First-principles data

the product complex of the gas-phase ligand exchange NbF5 + In(CH3)3 → Nb(CH3)F4 + In(CH3)2F, singlet | ωB97X-D3(BJ) | r_Nb–F (bond cleaved in the reaction): 2.07 Å | Nb-F Mayer bond order (bond broken by the reaction): 0.47 | r_In–C (bond cleaved in the reaction): 4.76 Å | In-C Mayer bond order (bond broken by the reaction): 0.00 | Nb-C internuclear distance for the bond formed in going from reactants to products: 2.13 Å | Mayer bond order of the Nb–C bond formed in the reaction: 1.12
transition state for gas-phase ligand exchange between NbF5 and BBr3 to give NbBrF4 and BBr2F, S = 0 pathway | ωB97X-D3(BJ) | bond-breaking Nb···F distance: 1.94 Å | MBO(Nb–F) for the breaking bond: 0.67 | bond-breaking B···Br distance: 1.99 Å | MBO(B–Br) for the breaking bond: 0.99 | distance between the Nb and Br atoms of the bond being made: 2.83 Å | MBO(Nb···Br) for the bond being formed: 0.47